Crystal  Space group  Case  Theory  Remark  Result
Ti5Si3  P63/mcm  Zr on Ti's site, the lowest of the inequivalent sites, rich limits set by the pure elements or spontaneous vacancies, ignoring other compounds  PBEsol on r²SCAN geometries  not checked against measurements  solution energy (Ti-rich, Zr from bulk Zr) -0.11 eV; solution energy (Si-rich, Zr from bulk Zr) -1.45 eV
ZrB2  P6/mmm  F trapped at a vacancy of Zr, F next to 1 B, including the vacancy's formation, F taken from F2 gas, removed Zr referred to the pure element  RPBE on rescaled r²SCAN geometries  not checked against measurements  solution energy (without zero-point energy) 5.08 eV; solution energy (with zero-point energy from r2SCAN) 5.11 eV
Ni₂Al₃  P3̄m1  Al-site Rh (Rh_Al), lowest of the nonequivalent sites, elemental-reference or zero-vacancy-energy bounds for the rich limits, equilibrium with other compounds disregarded  RPBE on r²SCAN geometries  not checked against measurements  solution energy (Ni-rich, Rh from bulk Rh) 0.06 eV; solution energy (Al-rich, Rh from bulk Rh) 1.05 eV
an extra Zr atom in amorphous Si3N4  -  charge +3, Fermi level at mid-gap, mean over cells' lowest sites  DD-PBE0 on r²SCAN geometries  not checked against measurements; a learned potential made the glass; the guest binds to a flaw of the glass in some cells  solution energy (against a free Zr atom) -4.65 eV
NiSi  Pnma  Rh in an interstitial position (Rhᵢ)  DFT-r2SCAN  not checked against measurements; it pushes an atom of Ni off its site  solution energy (against bulk Rh) 0.07 eV
WN  Pm-3m  O trapped at a vacancy of N, O next to 4 W, including the vacancy's formation, O taken from O2 gas, removed N referred to the pure element  r²SCAN+rVV10 on rescaled r²SCAN geometries  not checked against measurements  solution energy (without zero-point energy) -2.16 eV; solution energy (with zero-point energy from r2SCAN) -2.13 eV
TiSi₂  Cmcm  Ti-site Ni (Ni_Ti), chemical-potential range limited by precipitation of the pure elements or by vacancies forming spontaneously, without other compounds as competing phases  DFT-r2SCAN  not checked against measurements  solution energy (Ti-rich, Ni from bulk Ni) 2.34 eV; solution energy (Si-rich, Ni from bulk Ni) 0.93 eV
Ru₂Al₃  I4/mmm  Ru-site Y (Y_Ru)  optB86b-vdW on r²SCAN geometries  not checked against measurements  solution energy (against bulk Y and bulk Ru) 2.46 eV